Calculated properties

amorphous indium gallium zinc oxide with an atomic ratio of In:Ga:Zn = 1:4:1, O atom (neighbours Ga at 1.86 Å (which has 4 O), Ga at 1.88 Å (4 O), Ga at 1.92 Å (4 O)), defect-free, quenched sample 2 | LAK ΔSCF on r²SCAN geometries (remark: not checked against measurements; a learned potential made the glass) | EB(O 1s) − ⟨EB(O 1s, defect-free film)⟩: 0.46 eV
a-Al2O3 (7.2 OH/nm²), reaction [CHO2]* + Mo(CO)6 → [CHO2]Mo(CO)5* + CO at a full inhibitor layer of HCOOH (bound by HCOOH + OH* → CHO2* + H2O; 4.5 per nm²), less one molecule per cell,, 1.11 nm² cell, gas at 10 Pa | transition-state theory on rev-vdW-DF2//r²SCAN+rVV10 (remark: not checked against measurements; an unconfirmed saddle; one patch of a glass that a learned potential made; the slab has a lower form; with estimated vibrations) | log10 of the site-normalised net rate (s⁻¹) at 150 °C, parallel reactions not considered: -11.1 | log10 of the site-normalised net rate (s⁻¹) at 250 °C, parallel reactions not considered: -9.0 | log10 of the site-normalised net rate (s⁻¹) at 350 °C, parallel reactions not considered: -7.6
adsorbed CO2 on Hf/N-terminated HfN(100) | detailed balance with unit sticking on rev-vdW-DF2 (remark: this method missed its lab check on binding energies; the program warned about an electronic state) | log10 of the thermal desorption rate constant k_des in s⁻¹ at 200 °C: -1.7 | log10 of the thermal desorption rate constant k_des in s⁻¹ at 300 °C: 1.4 | log10 of the thermal desorption rate constant k_des in s⁻¹ at 400 °C: 3.5
the reactant complex of the gas-phase abstraction WF6 + SiH3 → WF5 + SiH3F, doublet | r²SCAN-D4//ωB97X-D3(BJ) (remark: not checked against measurements; strong spin-orbit coupling is left out) | enthalpy relative to the separated reactants at 298 K: -0.6 kJ mol⁻¹
O-terminated TiN(111) with 1 ML O on the sites of the next N layer and H on 1/3 of the O atoms, reaction O-H* + Hf(NO3)4 → O-Hf(NO3)3* + HNO3, 0.93 nm² cell | r²SCAN+rVV10 (remark: this method missed its lab check on barriers; a lower path may exist) | ΔE‡ relative to the separated reactants: -0.67 eV
N2OSi2 [Cmc21], hydrogen interstitial complexed with a nitrogen-on-oxygen antisite, charge 0, Cs symmetry, local vibrational mode: the highest of 2, mainly a stretch of N-H | HSE06 at r²SCAN's lattice | harmonic vibrational frequency: 3566 1/cm
aqueous cleavage of the Si-N bond of Si(OH)3-NH2 (a cluster model of silicon nitride) by water (helped by NH4⁺), 3 further explicit waters, etchant at 1 mol/L, associative path | ωB97M-V/C-PCM//B3LYP-D4 (remark: this method missed its lab check) | ΔG of the product complex vs. separated reactants (25 °C): -27.0 kJ mol⁻¹
amorphous indium gallium zinc oxide with an atomic ratio of In:Ga:Zn = 2:1:1, O atom (of a hydroxyl; neighbours In at 2.17 Å (which has 5 O), In at 2.29 Å (6 O), In at 2.37 Å (6 O); H at 0.986 Å; 0.99 Å from the defect) at interstitial H (charge +1; as a hydroxyl; nearest metals In at 2.5 Å, Ga at 2.7 Å, In at 2.7 Å, In at 2.8 Å and In at 3.1 Å) | HSE06 ΔSCF on r²SCAN geometries (remark: a learned potential made the glass; without the cell's charged background, about 0.2 eV higher per unit of positive charge) | EB(O 1s) − ⟨EB(O 1s, defect-free film)⟩: 1.74 eV
C4H14N3⁺(aq), singlet, protonated at amine N; ligand, in any protonation state: diethylenetriamine | ωB97M-V/SMD//B3LYP-D4 with 12 explicit outer waters | ⟨Σq_IAO⟩ of the outer waters: -0.11 e
gas-phase dissociation AlCl(OiPr)⁺ (rearranged) → AlCl⁺ + OiPr | ωB97M-V//ωB97X-D3(BJ) (remark: not checked against measurements) | ΔE_diss(0 K): 5.01 eV
C14 HfAl2 [P63/mmc], r2SCAN structure | LAK | resistivity–mean free path product for transport along a, constant-λ approximation: 40.5 ×10⁻¹⁶ Ω m² | product of bulk resistivity and electron mean free path for current along c, with constant mean free path: 39.4 ×10⁻¹⁶ Ω m² | ratio λ/⟨σ⟩ of mean free path to direction-averaged conductivity (constant λ): 40.1 ×10⁻¹⁶ Ω m²
SiH3(NMe2) adsorbed on hydroxylated monoclinic ZrO2(-111), with 4.5 bridging OH per nm², coverage 0.75 per nm², intact | HSE06-D3//r²SCAN+rVV10 (remark: not checked against measurements; a bond of the surface opens) | electronic adsorption energy ΔE_ads, exothermic negative: -2.22 eV